Simulation summary

1. SiGeS4 (space group I-4), -3% biaxial strain in the (100) plane, other dimensions held: LDA CBM effective mass 0.85 m0
2. Hf1 N1 O2 Sc1 (space group I212121, orthorhombic), +2% (001) biaxial strain: mBJ CBM effective mass 0.92 m0